ordered In₀.₅Ga₀.₅P in Pna2₁ by ensemble Monte Carlo (on r²SCAN's valleys corrected by HSE06) → drop in electron drift velocity from its peak to its value at twice the peak field 22 %, maximum of the electron velocity–field curve 1.48 10⁷ cm/s, electric field to reach 90% of the maximum electron drift velocity 7.0 kV/cm, longitudinal electron mobility (∥ E, Monte Carlo) 3100 cm2/V·s, field strength at which the electron drift velocity vd peaks 11 kV/cm, mean electron energy ⟨E⟩ (F = 20 kV/cm) 0.177 eV
AgMg₂InS₄ in Cm by ensemble Monte Carlo (on r²SCAN's valleys corrected by HSE06) → drop in electron drift velocity from its peak to its value at twice the peak field 25 %, maximum of the electron velocity–field curve 1.82 10⁷ cm/s, electric field to reach 90% of the maximum electron drift velocity 75 kV/cm, longitudinal electron mobility (∥ E, Monte Carlo) 350 cm2/V·s, field strength at which the electron drift velocity vd peaks 110 kV/cm, mean electron energy ⟨E⟩ (F = 100 kV/cm) 0.269 eV
MgZnS2 in Pmc21 by ensemble Monte Carlo (on r²SCAN's valleys corrected by HSE06) → drop in electron drift velocity from its peak to its value at twice the peak field 25 %, maximum of the electron velocity–field curve 1.89 10⁷ cm/s, electric field to reach 90% of the maximum electron drift velocity 87 kV/cm, longitudinal electron mobility (∥ E, Monte Carlo) 350 cm2/V·s, field strength at which the electron drift velocity vd peaks 110 kV/cm, mean electron energy ⟨E⟩ (F = 100 kV/cm) 0.231 eV
LiInP₂ in P4̄2₁m by ensemble Monte Carlo (on r²SCAN's valleys corrected by HSE06) → drop in electron drift velocity from its peak to its value at twice the peak field 11 %, maximum of the electron velocity–field curve 0.91 10⁷ cm/s, electric field to reach 90% of the maximum electron drift velocity 80 kV/cm, longitudinal electron mobility (∥ E, Monte Carlo) 220 cm2/V·s, mean electron energy ⟨E⟩ (F = 100 kV/cm) 0.104 eV, transient electron drift velocity averaged over the initial 50 nm at 100 kV/cm 0.90 10⁷ cm/s
Cd₃Ga₂As₂Se₂S in Cm by ensemble Monte Carlo (on r²SCAN's valleys corrected by HSE06) → drop in electron drift velocity from its peak to its value at twice the peak field 33 %, maximum of the electron velocity–field curve 2.17 10⁷ cm/s, electric field to reach 90% of the maximum electron drift velocity 11 kV/cm, longitudinal electron mobility (∥ E, Monte Carlo) 2300 cm2/V·s, field strength at which the electron drift velocity vd peaks 15 kV/cm, mean electron energy ⟨E⟩ (F = 100 kV/cm) 1.125 eV
ordered CdTe₀.₇₅Se₀.₂₅ in P4̄3m by ensemble Monte Carlo (on r²SCAN's valleys corrected by HSE06) → drop in electron drift velocity from its peak to its value at twice the peak field 26 %, maximum of the electron velocity–field curve 1.54 10⁷ cm/s, electric field to reach 90% of the maximum electron drift velocity 11 kV/cm, longitudinal electron mobility (∥ E, Monte Carlo) 1200 cm2/V·s, field strength at which the electron drift velocity vd peaks 15 kV/cm, mean electron energy ⟨E⟩ (F = 100 kV/cm) 1.378 eV
cassiterite (stannic oxide) by ensemble Monte Carlo (on r²SCAN's valleys corrected by HSE06) → drop in electron drift velocity from its peak to its value at twice the peak field 32 %, maximum of the electron velocity–field curve 2.91 10⁷ cm/s, electric field to reach 90% of the maximum electron drift velocity 240 kV/cm, longitudinal electron mobility (∥ E, Monte Carlo) 390 cm2/V·s, field strength at which the electron drift velocity vd peaks 320 kV/cm, mean electron energy ⟨E⟩ (F = 300 kV/cm) 0.646 eV
LiZnGaN₂ in P4̄m2 by ensemble Monte Carlo (on r²SCAN's valleys corrected by HSE06) → drop in electron drift velocity from its peak to its value at twice the peak field 31 %, maximum of the electron velocity–field curve 3.05 10⁷ cm/s, electric field to reach 90% of the maximum electron drift velocity 110 kV/cm, longitudinal electron mobility (∥ E, Monte Carlo) 1700 cm2/V·s, field strength at which the electron drift velocity vd peaks 150 kV/cm, mean electron energy ⟨E⟩ (F = 300 kV/cm) 1.247 eV